Simulation summary

InGaZnO4 in the amorphous state, O atom (bonded to 1 In, 2 Ga and 1 Zn; 3.93 Å from the defect) at an O vacancy (charge +2; the missing O was bonded to 1 In, 1 Ga and 2 Zn; nearest metals Zn at 1.9 Å, Ga at 2.1 Å, Zn at 2.5 Å, In at 3.0 Å and Ga at 3.1 Å); r²SCAN (remark: not checked against measurements; a learned potential made the glass; without the cell's charged background, about 0.2 eV higher per unit of positive charge; with the core hole its sign may differ); O 1s binding energy shift in the initial-state approximation, relative to the O mean in the pristine film: 0.41 eV; initial-state contribution to the O 1s binding energy shift, referenced to the same atom with no defect present: 0.09 eV